First-principles data

Formula & System & Functional & Length of the defect's H-H bond [angstrom] \\
\hline
hexagonal lanthanum(III) oxide & hydrogen–hydrogen defect pair (H$_\text{i}$–H$_\text{i}$), C_2h-symmetric defect with net charge 0 & PBEsol at r2SCAN's lattice & 0.775 \\